AM05 predicts that Sn₃SiC in Ima2 (4 GPa) has a calculated band gap of 0.0 eV.

PET-OMAD-S (machine-learned potential) predicts that Rh₂Mg₂Sn intermetallic in P3̄m1 has a frequency of the lowest Γ-point optical mode (negative values denote imaginary frequencies) of 105.6 cm-1.

PBEsol predicts that InTe in Fm-3m (+2% uniaxial strain along [110]) has a N(E) within ~0.2 eV of E_F of 0.464 states/eV per atom, a Fermi velocity averaged over the Fermi surface of 9.969 10⁵ m/s, an energy difference ΔE with respect to the unstrained lattice of 1.506 meV/atom and an axial stress under uniaxial loading (tensile positive) of 0.823 GPa.

HSE06 predicts that cadmium mercury zinc selenide (Cd₃HgZn₄Se₈) in R3m (1.5 GPa) has a calculated band gap of 1.2 eV.

PET-MAD-S 1.6 (machine-learned potential) gives ScPt2Ag in P4/mmm a cell volume per atom of 16 Å³/atom.

WC gives barium platinum germanide (BaPtGe₂) in R3̄m a N(E) within ~0.2 eV of E_F of 0.385 states/eV per atom and a Fermi velocity averaged over the Fermi surface of 5.774 10⁵ m/s.

r²SCAN gives Mg₃CdHf₄Ni₆ intermetallic in Pm an enthalpy of formation of -0.2 eV per atom.

BLYP gives LiTaRhTl intermetallic in F4̄3m an elastic stiffness constant C44 of 56.61 GPa, a polycrystalline Poisson's ratio ν (Hill average) of 0.352, a longitudinal sound speed in the polycrystalline material of 3.828 km s⁻¹, a polycrystalline transverse sound velocity of 1.828 km s⁻¹ and a θ_D^el of 237.8 K.